Simulation summary

Calculations on O6 Ru1 Sr2 Zn1 (space group I4/m, tetragonal) with PBEsol yield a lowest zone-centre optic mode frequency (negative when imaginary) of 36.18 cm⁻¹. Calculations on K1 O1 S2 V2 (space group P4/mmm, tetragonal) (+1.6% biaxial strain in the (001) plane, other dimensions held) with r2SCAN yield a density of states N(E) averaged over approximately EF ± 0.4 eV of 0.314 states/eV per atom, a highest spin moment of any atom of 1.769 μ_B, a strain energy Es of 7.139 meV/atom and a ⟨σ∥⟩ (tension positive) of 3.826 GPa. Calculations on ordered In0.2Al0.4Ga0.4Sb0.6As0.4 (space group Cm, monoclinic) with HSE06 yield a calculated min. direct gap of 0.693 eV. With r²SCAN+D3(BJ)-ATM, we obtain for In4 Sc1 Ta2 (space group I4/mmm, tetragonal) a mean atomic volume of 20.9 Å^3/atom.